Crystal  Symmetry  System  Method  Remark  Specific surface energy [J m⁻²]
PdAg4Sn(010) slab  C2/m  6.4 Å thin film  optB88-vdW  doubtful: it includes the strain energy of another functional's geometry  0.9